Computed values

Calculations on Pt2GaGe3 [P-4m2] (spin-orbit: if heavy) with Eliashberg theory (on r2SCAN's linear response, with PBEsol's spin-orbit correction) yield a clean-limit coherence length (r2SCAN, with any SOC correction) of 4299 nm and a λ<sub>ep</sub>⟨(ħω)²⟩ in r²SCAN, including any correction for spin–orbit coupling of 92 meV².
Calculations on VW3 [Pm-3n] (spin-orbit: if heavy) with Eliashberg theory (on r2SCAN's linear response, with PBEsol's spin-orbit correction) yield a clean-limit coherence length (r2SCAN, with any SOC correction) of 133 nm, a superconducting gap variation across the Fermi surface (r2SCAN, SOC-corrected where applicable) of 45 % and a λ<sub>ep</sub>⟨(ħω)²⟩ in r²SCAN, including any correction for spin–orbit coupling of 239 meV².
Calculations on ordered Hf<sub>0.2</sub>Ti<sub>0.8</sub>N [I4/mmm] (spin-orbit: if heavy) with Eliashberg theory (on r2SCAN's linear response, with PBEsol's spin-orbit correction) yield a clean-limit coherence length (r2SCAN, with any SOC correction) of 33 nm, a superconducting gap variation across the Fermi surface (r2SCAN, SOC-corrected where applicable) of 40 % and a λ<sub>ep</sub>⟨(ħω)²⟩ in r²SCAN, including any correction for spin–orbit coupling of 1223 meV².
Calculations on Sn<sub>4</sub>AsSe<sub>3</sub> [Pm-3m] (spin-orbit: if heavy) with Eliashberg theory (on r2SCAN's linear response, with PBEsol's spin-orbit correction) yield a clean-limit coherence length (r2SCAN, with any SOC correction) of 32 nm, a superconducting gap variation across the Fermi surface (r2SCAN, SOC-corrected where applicable) of 37 % and a λ<sub>ep</sub>⟨(ħω)²⟩ in r²SCAN, including any correction for spin–orbit coupling of 109 meV².
Calculations on Ta<sub>9</sub>W [P4/m] (spin-orbit: if heavy) with Eliashberg theory (on r2SCAN's linear response, with PBEsol's spin-orbit correction) yield a clean-limit coherence length (r2SCAN, with any SOC correction) of 59 nm, a superconducting gap variation across the Fermi surface (r2SCAN, SOC-corrected where applicable) of 29 % and a λ<sub>ep</sub>⟨(ħω)²⟩ in r²SCAN, including any correction for spin–orbit coupling of 177 meV².
Calculations on ScHf<sub>2</sub>N<sub>2</sub> [Immm] with Eliashberg theory (on r2SCAN's linear response, with PBEsol's spin-orbit correction) yield a clean-limit coherence length (r2SCAN, with any SOC correction) of 108 nm, a λ<sub>ep</sub>⟨(ħω)²⟩ in r²SCAN, including any correction for spin–orbit coupling of 750 meV² and a logarithmic average phonon frequency ω<sub>log</sub> in r2SCAN, including any spin-orbit correction of 24.8 meV.
With Eliashberg theory (on r2SCAN's linear response, with PBEsol's spin-orbit correction), we obtain for SrIr<sub>2</sub>As<sub>2</sub> [P4/nmm] (spin-orbit: if heavy) a clean-limit coherence length (r2SCAN, with any SOC correction) of 1221 nm and a λ<sub>ep</sub>⟨(ħω)²⟩ in r²SCAN, including any correction for spin–orbit coupling of 115 meV².
With Eliashberg theory (on r2SCAN's linear response, with PBEsol's spin-orbit correction), we obtain for Ba<sub>2</sub>LaAu<sub>2</sub>Zn [P4/mmm] (spin-orbit: if heavy) a clean-limit coherence length (r2SCAN, with any SOC correction) of 250 nm, a superconducting gap variation across the Fermi surface (r2SCAN, SOC-corrected where applicable) of 36 % and a λ × mean-squared phonon energy of 45 meV².
Calculations on body-centered cubic tantalum with Eliashberg theory (on r2SCAN's linear response, with PBEsol's spin-orbit correction) yield a clean-limit coherence length (r2SCAN, with any SOC correction) of 46 nm, a λ<sub>ep</sub>⟨(ħω)²⟩ in r²SCAN, including any correction for spin–orbit coupling of 187 meV² and a logarithmic average phonon frequency ω<sub>log</sub> in r2SCAN, including any spin-orbit correction of 12.1 meV.
With Eliashberg theory (on r2SCAN's linear response, with PBEsol's spin-orbit correction), we obtain for BaSn<sub>3</sub> [P6<sub>3</sub>/mmc] (spin-orbit: if heavy) a clean-limit coherence length (r2SCAN, with any SOC correction) of 313 nm, a superconducting gap variation across the Fermi surface (r2SCAN, SOC-corrected where applicable) of 52 % and a λ<sub>ep</sub>⟨(ħω)²⟩ in r²SCAN, including any correction for spin–orbit coupling of 54 meV².